Simulation summary

With MEAM (force field), we obtain for MnFe$_{2}$Co$_{3}$ intermetallic (Cmmm, orthorhombic) (remark: without LO-TO splitting) an ω$_{max}$(Γ) of 300 cm-1.

With DFT-PBEsol, we obtain for Ti$_{3}$FeRh$_{2}$ intermetallic (P4/mmm, tetragonal) (remark: without LO-TO splitting) an ω$_{max}$(Γ) of 307 cm-1.

With DFT-PBEsol, we obtain for Ti$_{5}$MoRu$_{4}$ intermetallic (P4/mmm, tetragonal) (remark: without LO-TO splitting) an ω$_{max}$(Γ) of 366 cm-1.

With DFT-PBEsol, we obtain for Cs$_{5}$CuSb$_{2}$ (cesium copper antimonide) (R-3m, rhombohedral) (remark: without LO-TO splitting) an ω$_{max}$(Γ) of 239 cm-1.

Calculations on SrSbO2Cl (P21/m) with DFT-PBEsol (remark: without LO-TO splitting) yield an ω$_{max}$(Γ) of 638 cm-1.

Calculations on Zr$_{2}$TiMoSe$_{8}$ (zirconium titanium molybdenum selenide) (C2/m, monoclinic) with rVV10 (remark: without LO-TO splitting) yield an ω$_{max}$(Γ) of 265 cm-1.

Calculations on Nb$_{2}$W$_{8}$Mo intermetallic (C2/m, monoclinic) with PET-MAD-S 1.6 (machine-learned potential) (remark: without LO-TO splitting) yield an ω$_{max}$(Γ) of 229 cm-1.

Calculations on BaNb2O6 (Pbam) with DFT-PBEsol (remark: without LO-TO splitting) yield an ω$_{max}$(Γ) of 820 cm-1.

Calculations on Ga$_{5}$P$_{3}$As$_{2}$ (Cm, monoclinic) with DFT-PBEsol (remark: without LO-TO splitting) yield an ω$_{max}$(Γ) of 367 cm-1.

Calculations on La$_{2}$WN$_{4}$ (lanthanum tungsten nitride) (Fddd, orthorhombic) with DFT-PBEsol (remark: without LO-TO splitting) yield an ω$_{max}$(Γ) of 899 cm-1.

Calculations on Mn3Rh2Pt (P-3m1) with DFT-r2SCAN (remark: without LO-TO splitting) yield an ω$_{max}$(Γ) of 244 cm-1.

With DFT-PBEsol, we obtain for Co$_{2}$Ag intermetallic (P-3m1, trigonal) (remark: without LO-TO splitting) an ω$_{max}$(Γ) of 302 cm-1.